Calculations on the band of the wag of GeH2 bonded to two Ge (one mode per cell) at the reacting site after the step Ge2H6(g) → Ge2H5* + H* (at neighbouring atoms of two dimers in one row (bare Si and bare Ge)) on clean 2×1-reconstructed Si(001) surface (A_cell = 2.4 nm²) with r2SCAN+rVV10 (remark: the product may have lower forms) yield a harmonic wavenumber of 593 cm-1 and a harmonic wavenumber with D in place of H of 425 cm-1. With GGA-PBEsol, we obtain for the band of the scissor of NH2 bonded to N and Ru (one mode per cell) at the reacting site after the step O-Ru(EtCp)* + N2H4 → O-Ru(NHNH2)* + EtCpH (earlier: Ru(EtCp)(dmpd) binds at O-H and loses dmpd as Hdmpd; dmpd = 2,4-dimethylpentadienyl) on Q³ α-cristobalite SiO2(101) surface (4.9 SiOH nm⁻²) (A_cell = 1.6 nm²) (remark: such values missed their lab check in r2SCAN+rVV10; the product may have lower forms) a harmonic wavenumber of 1560 cm-1. With GGA-PBEsol, we obtain for the band of the O-H stretch of OH bonded to Ga and Mo (one mode per cell) at the reacting site before the step O-MoO2Cl* + H2O → O-MoO2(OH)* + HCl (earlier: MoO2Cl2 binds at O-H and loses Cl as HCl) on amorphous InGaZnO4 with 6.9 OH per nm² (1.2 nm² cell) (remark: such values missed their lab check in r2SCAN+rVV10; one small patch, and a learned potential made the glass) a harmonic wavenumber of 3706 cm-1. Calculations on the band of the Al-O stretch of O bonded to Al and two Hf (mixed with the skeletal bend at Hf bonded to C and six O; one mode per cell) at the reacting site after the step O-H* + AlMe3 → O-AlMe2* + CH4 on hydroxylated (-111)-oriented monoclinic HfO2 surface with 2.3 × 10¹⁴ terminal and 2.3 × 10¹⁴ bridging OH per cm² (A_cell = 1.3 nm²) with r2SCAN+rVV10 (remark: such values missed their lab check in r2SCAN+rVV10; the product may have lower forms) yield a harmonic wavenumber of 803 cm-1 and a harmonic wavenumber with D in place of H of 807 cm-1. With r2SCAN+rVV10, we obtain for the band of the N-C stretch of CH2 bonded to C and N (mixed with the N-C stretch of CH3 bonded to N; the lower in wavenumber of 2 such; one mode per cell) at the reacting site after the step Ge-H* + Hf(NEtMe)4 → Ge-Hf(NEtMe)3* + HNEtMe on H-passivated Ge(100)-2×1 surface made up of H–Ge–Ge–H dimers (A_cell = 1.3 nm²) (remark: the product may have lower forms) a harmonic wavenumber of 1176 cm-1. With GGA-PBEsol, we obtain for the band of the skeletal bend at CH bonded to two C and Pt (mixed with the skeletal bend at C bonded to three C; the higher in wavenumber of 2 such; one mode per cell) at the reacting site after the step Pt(MeCp)Me3 → Pt(MeCp)Me2* + Me* on bare Ir(111) (1.0 nm² cell) (remark: such values missed their lab check in r2SCAN+rVV10; other bonds also changed, which the equation doesn't show; the product may have lower forms) a harmonic wavenumber of 551 cm-1. With r2SCAN+rVV10, we obtain for the band of the symmetric Ti-O stretch of OH bonded to three Ti (mixed with the Ti-O stretch of O bonded to three Ti; the higher in wavenumber of 2 such; 3 modes per cell) on TiN(111) with 1 ML O in the next-layer N positions and H on one third of the O (A_cell = 0.9 nm²) (remark: such values missed their lab check in r2SCAN+rVV10; an idealized termination) a harmonic wavenumber (intensity-weighted mean) of 495 cm-1 and a harmonic wavenumber with D in place of H of 488 cm-1. With rev-vdW-DF2, we obtain for the band of the wag of NH2 bonded to Si (one mode per cell) at the reacting site before the step N-H* + SiMe3(NMe2) → N-SiMe3* + HNMe2 on amorphous Si3N4 surface terminated with 4.3 NH2 and 4.3 NH groups per nm² (A_cell = 1.2 nm²) (remark: such values missed their lab check in r2SCAN+rVV10; one small patch, and a learned potential made the glass; less sure, as it couples to atoms that were held) a harmonic wavenumber of 663 cm-1.